Calculated properties

| compound | case | method | remark | Arrhenius activation energy of the reaction from the adsorbed state (250 °C) [eV] | log10 of the rate constant of the reaction from the adsorbed state in s⁻¹ (250 °C) | log10 of the reverse rate constant in s⁻¹ (250 °C) | log10 of the reaction probability per collision (250 °C) |
|---|---|---|---|---|---|---|---|
| bare TiN(100) | reaction BuCN → C5H8N* + H* (by C-H scission, on the surface's metal atoms; BuCN = pentanenitrile), 1.16 nm² cell, gas at 10 Pa | transition-state theory on optB88-vdW//r2SCAN+rVV10 | r2SCAN+rVV10 missed its lab check on sticking probabilities | 1.27 | 0.4 | 2.0 | -7.9 |